DFT results

* crystalline NbTa/a-Al2O3 gate stack, with 7 O/nm² at the interface: r2SCAN with HSE06 band edges (remark: a learned potential made the glass; doubtful) Schottky barrier height for holes 4.06 eV
* 4H-SiC/a-Zr0.6Tm0.4O1.8 interface: r2SCAN with hybrid band edges (remark: a learned potential made the glass; 4f levels left out) ΔEv (hole barrier) 2.397 eV